compound  space group  case  method  remark  result  measured
Al2O3  C2/m  -  r2SCAN  -  formation energy -3.25 eV per atom  Al2O3 (phase not stated): formation enthalpy -1669.8 kJ/mol (298 K)
GeSeS  Cc  -  r2SCAN  -  net magnetic moment 0.00 μB per atom  -
NaAlBiSb3  Pnma  temperature: 300  Boltzmann equation in r²SCAN+rVV10  -  mean lattice thermal conductivity at 300 K by the Boltzmann equation in r2SCAN 0.82 W/(m K); lattice thermal conductivity in its worst direction at 300 K by the Boltzmann equation in r2SCAN 0.46 W/(m K); ratio of the best direction's lattice thermal conductivity to the worst's at 300 K by the Boltzmann equation in r2SCAN 3.26; mean width of the phonons, as a share of their frequency, at 300 K by the Boltzmann equation in r2SCAN 3.64 %; share of the lattice thermal conductivity that is tunnelling between modes at 300 K by the Boltzmann equation in r2SCAN 11.79 %  -
Lu2GaSi  Amm2  spin-orbit: if heavy  the Boltzmann equation for a metal (on r²SCAN's electron-phonon coupling, with PBEsol's spin-orbit correction)  -  phonon-limited resistivity at 300 K in r2SCAN, with any correction for spin-orbit coupling 26.65 μΩ cm; phonon-limited resistivity at 300 K along the best direction 13.88 μΩ cm; ratio of the highest to the lowest resistivity by direction 5.80; mean free path of electrons at 300 K in r2SCAN, with any correction for spin-orbit coupling 6.8 nm; Drude lifetime of the electrons at 300 K in r2SCAN, with any correction for spin-orbit coupling 12.5 fs; resistivity at 300 K of a square wire 8 nm wide in r2SCAN, with any correction for spin-orbit coupling 19.1 μΩ cm  -
MgBeTi2V2O8  P2_1  -  r²SCAN+U  -  volume 10.4 Å³ per atom  -
SmCuO3 (samarium copper oxide)  Pnma  -  r²SCAN+U with independent particles and r²SCAN+U's gap  -  spread of the onset of absorption between polarisations 0.13 eV; electronic permittivity by independent particles 9.71; absorption coefficient at 589 nm 26.50 per μm; limiting solar efficiency of a film 30 nm thick 5.8 %  -
Tb2MgCu6Al9  P6/mmm  -  PBEsol  4f levels left out  calculated band gap 0.00 eV  -
magnesium tetraboride  Pnma  temperature: 300, bands: hse06, carriers: electrons, doping: 19  r²SCAN's bands fitted to HSE06's (without spin-orbit coupling)  -  band gap of the bands used, in HSE06 0.66 eV  -